Simulation summary

1. vacuum-separated ZrO2 (101) slab containing 6 cation planes and constructed from the tetragonal structure (space group P42/nmc), indexed on a 3.6 × 3.6 × 5.2 Å cell, with 2 H2O taken up on each face, doped with 1 Al for Zr and 1 interstitial H per 45 Å² cell, dopants in the second cation layer: r²SCAN on r²SCAN+rVV10 geometries (remark: not checked against measurements) ΔE_sol(Al) (corundum + H2O in, monoclinic ZrO2 out) 0.572 eV per Al
2. free-standing (001) slab of antipolar orthorhombic (Pbca) HfO2 with 6 cation layers, 10.0 × 5.2 × 5.0 Å cell setting, bare surfaces, 2 Hf replaced by Al in the topmost cation layer and 1 O removed from the slab per 52 Å² cell: LDA on r²SCAN+rVV10 geometries (remark: not checked against measurements) dopant solution energy with corundum Al2O3 and monoclinic HfO2 as reservoirs 0.031 eV per Al, doping-induced change in the vacuum level difference (dopant-side surface minus opposite surface) -0.82 eV
3. free-standing wurtzite (P6_3mc) GaN(0001) slab with 7 cation layers, 2×2 lateral cell, 3 adsorbed OH⁻ on the positive polar face and 3 H⁺ on the negative one, 1 Al on Ga sites per 35 Å² in the first cation layer of the negative face: r²SCAN+rVV10 (remark: not checked against measurements) solution energy (taking up wurtzite AlN and giving off wurtzite GaN) 0.016 eV per Al